Simulation summary

| Compound | Symmetry | Theory | abs(C$_Q$) for S [MHz] | Highest zero-field quadrupole resonance frequency of the S nuclei [MHz] | Main component V$_{zz}$ of the EFG tensor at Cl [×10²¹ V/m²] | Chlorine electric field gradient (EFG) asymmetry parameter | abs(C$_Q$) for Cl [MHz] | Highest zero-field quadrupole resonance frequency of the Cl nuclei [MHz] |
|---|---|---|---|---|---|---|---|---|
| Nb$_3$SI$_4$Cl$_3$ | P3m1, no. 156 | r2SCAN+rVV10 | 4.74 | 2.37 | -5.76 | 0.16 | 11.4 | 5.72 |